Computed values

[r2SCAN meta-GGA] amorphous In-Ga-Zn oxide (In:Ga:Zn = 1:3:6), 14 non-hydroxyl O atoms (those within 4 Å of the defect) at interstitial H (charge +1; as a hydroxyl; nearest metals Zn at 2.4 Å, Zn at 2.4 Å, Zn at 2.5 Å, Ga at 2.6 Å and Zn at 2.6 Å) (remark: not checked against measurements; a learned potential made the glass; without the cell's charged background, about 0.2 eV higher per unit of positive charge): average initial-state O 1s core-level binding energy shift relative to the same atoms in the defect-free structure = -0.12 eV
[ωB97M-V//ωB97X-D3(BJ)] vapor-phase ligand metathesis of Si(CH2CH3)3(CH3) with Zn(C2H5)2 giving Si(CH2CH3)4 and Zn(C2H5)(CH3) (remark: not checked against measurements): activation enthalpy ΔH‡ at 298 K for the singlet pathway from isolated reactants = 201.3 kJ/mol
[GGA-PBEsol] Hf0.5Zr0.5O2 in the antipolar Pbca structure, dual-substituted on the cation sublattice with 9.38% Ga and 9.38% V, stress-free, one quasi-random Hf13Zr13Ga3V3O64 cell (remark: not checked against measurements): energy relative to the polar o-phase (Pca2_1) = 32.7 meV per formula unit
[r2SCAN+rVV10 on rev-vdW-DF2 geometries] bare Ni(111), ordered monolayer of the amine C4H11N (R-NH2 → RNH2*, R = butyl) (remark: this kind of calculation missed its lab check): packing density with the lowest energy per molecule among 3.85, 4.81 and 5.5 = 3.85 molecules/nm²
[r2SCAN + T-matrix and Boltzmann transport] rhombohedral ZnInGaO4 [No. 160], Zn-site Ta, ordered model, charge +3, no free-carrier scattering, 1e20 defects/cm³ (remark: this method missed its lab check on dopants that give free carriers; the defect's scattering is probably a little low; the real, disordered material conducts heat much less well): avg. phonon-defect relaxation rate 1/τ_def (f = 0.5 THz) = 0.076 ns⁻¹, avg. phonon-defect relaxation rate 1/τ_def (f = 1 THz) = 1.8 ns⁻¹
[HSE06-D3(BJ)//r2SCAN+rVV10] beta-ZrF4 (100), ligand transfer F* + CH3COOH → CH3COO* + HF, which hands CH3COO to a top Zr atom (originally bonded to 6 F), 1.54 nm² cell (remark: r2SCAN+rVV10 missed its lab check on barriers; a lower path may exist; the product has a lower form): overall energy barrier, desorption included (largest energy rise from any state to any later state) = 1.91 eV
[ωB97M-V//ωB97X-D3(BJ)] the gas-phase dissociation SbCl2(NEtMe)⁻ → SbCl(NEtMe)⁻ + Cl (remark: not checked against measurements): dissociation energy D_0 = 3.41 eV
[HSE06 on r2SCAN geometries] amorphous indium gallium oxide with an atomic In:Ga ratio of 3:1, O atom (bonded to 2 In and 2 Ga; 3.46 Å from the defect) at interstitial H (charge -1; as a hydroxyl; nearest metals Ga at 2.7 Å, Ga at 2.7 Å, In at 2.8 Å, In at 2.8 Å and Ga at 3.2 Å) (remark: such values missed their lab check; a learned potential made the glass; metals trap two of the electrons, and in HSE06 such forms are almost never as stable as charge +1; includes a lasting rearrangement of the glass): C_Q(¹⁷O) = -3.14 MHz
[harmonic transition-state theory on rev-vdW-DF2] the reaction SiH2I2* → SiH2I* + I* on Si-terminated CoSi2(111) precovered with 2.7 Me-amd per nm², 1.49 nm² cell, Me-amd: N,N'-dimethylacetamidinate (remark: this method missed its lab check on clean surfaces' barriers; the layer rearranges into a lower form than its reference; an adsorbed state may be short-lived; the layer has a lower arrangement that the search missed; the barrier may be too low, as DFT didn't follow the whole path): log10 of the backward rate constant in site⁻¹ s⁻¹ at 300 °C and unit coverages = -3.3
[GGA-PBEsol] SiO2(101) (α-cristobalite, 4.9 single silanols/nm²), band of the Se-H stretch of SeH bonded to Hf (one mode per cell) at the reacting site after the step O-HfCl3* + H2Se → O-HfCl2(SeH)* + HCl (earlier: HfCl4 binds at O-H and loses Cl as HCl), 1.6 nm² cell (remark: not checked against measurements; the product may have lower forms): surface-normal component of the infrared intensity per cell = 2.3 km/mol
[r2SCAN+rVV10//rev-vdW-DF2] SiH2I2 on the mixed silicon/titanium-terminated Ti5Si3 (0001) surface (remark: the same calculation in rev-vdW-DF2 missed its lab check; run without spin, with rev-vdW-DF2's change with spin added; the program warned about an electronic state; an adsorbate has partly split; some starts fell apart, so it may be short-lived): binding energy to the surface (negative if bound) = -3.21 eV, formation energy E_f with respect to gaseous HI, SiH4 and H2 = -4.61 eV
[r2SCAN+rVV10] bare Ti(0001), reaction CoCp(CO)2 → Co(C5H5)(CO)* + CO* (dissociative adsorption), 1.19 nm² cell (remark: r2SCAN+rVV10's magnetism here may be an artefact): R(Co-C) in the transition-state geometry, bond broken = 3.02 Å, lower bound on the magnitude of the imaginary frequency at the transition state = 212 cm^-1